Cd2GaSi2As5 (C2) by r2SCAN meta-GGA → ρ_calc 5.07 g/cm³, energy above the convex hull of competing phases 27 meV per atom, crystal binding energy relative to isolated atoms 3.09 eV/atom
TlF2 (C2/c) by r²SCAN+rVV10 → ρ_calc 7.71 g/cm³, crystal binding energy relative to isolated atoms 3.38 eV/atom
LaSCl (P21/c) by r2SCAN meta-GGA → ρ_calc 3.94 g/cm³, energy above the convex hull of competing phases -8 meV per atom, crystal binding energy relative to isolated atoms 5.38 eV/atom [lab value: LaSCl (orthorhombic, α-CeSI type, Pbca): density = 4.16 g/cm³ (X-ray density, X-ray powder diffraction)]
NbMoI8 (Cc) by r²SCAN+rVV10 → ρ_calc 5.52 g/cm³, energy above the convex hull of competing phases 75 meV per atom, crystal binding energy relative to isolated atoms 2.83 eV/atom, density of states at the Fermi level 0.29 per eV per atom
PrMg2PdSn (I4/mmm) by r2SCAN meta-GGA → ρ_calc 6.01 g/cm³, energy above the convex hull of competing phases 7 meV per atom
Rb2HgPdF6 (I4/m) by r2SCAN meta-GGA → ρ_calc 5.48 g/cm³, energy above the convex hull of competing phases 24 meV per atom, crystal binding energy relative to isolated atoms 3.27 eV/atom
AlO(OH) (R3m), no spin by r²SCAN+rVV10 → ρ_calc 3.19 g/cm³, crystal binding energy relative to isolated atoms 5.47 eV/atom [lab value: AlO(OH) (diaspore, Pnma): density = 3.44 g/cm³ (single crystal)]
RbGeCl3 (R3c) by rev-vdW-DF2 → ρ_calc 2.98 g/cm³, energy above the convex hull of competing phases 14 meV per atom
Tl2NiMnO6 (R3) by r²SCAN+U → ρ_calc 9.18 g/cm³, energy above the convex hull of competing phases 38 meV per atom
VO(PO4) (C2) by r²SCAN+rVV10 → ρ_calc 3.52 g/cm³, energy above the convex hull of competing phases 23 meV per atom, crystal binding energy relative to isolated atoms 5.70 eV/atom
Ag2IrO2(AsO4) (P-1) by r2SCAN meta-GGA → ρ_calc 7.25 g/cm³, crystal binding energy relative to isolated atoms 4.03 eV/atom
NaAgTe (P-6m2) by r2SCAN meta-GGA → ρ_calc 5.05 g/cm³, energy above the convex hull of competing phases 84 meV per atom, crystal binding energy relative to isolated atoms 2.65 eV/atom
Pb2TiVO6 (I4mm) by r²SCAN+U → ρ_calc 7.50 g/cm³, energy above the convex hull of competing phases 7 meV per atom
MgAl2Te4 (P-42m) by r²SCAN+rVV10 → ρ_calc 4.36 g/cm³, energy above the convex hull of competing phases 17 meV per atom, crystal binding energy relative to isolated atoms 3.43 eV/atom
PbBeO3 (R-3c) by r2SCAN meta-GGA → ρ_calc 7.75 g/cm³, energy above the convex hull of competing phases 97 meV per atom, crystal binding energy relative to isolated atoms 4.70 eV/atom
Pd5ZnSe (P4/mmm) by r2SCAN meta-GGA → ρ_calc 10.26 g/cm³, energy above the convex hull of competing phases -15 meV per atom, crystal binding energy relative to isolated atoms 3.84 eV/atom, density of states at the Fermi level 0.26 per eV per atom